Computed values

## DySCl (space group P21/c)
HSE06 results
remark: 4f levels left out
calculated band gap: 3.76 eV

## rubidium cerium manganese sulfide (Rb3Ce2MnS6) (space group C2/m)
HSE06 results
calculated band gap: 0.47 eV

## nickel ruthenium telluride (Ni8RuTe8) (space group Fm-3m)
HSE06 results
calculated band gap: 0.00 eV

## Rb2VO8P2 (space group Pnma)
r²SCAN+U results
calculated band gap: 2.74 eV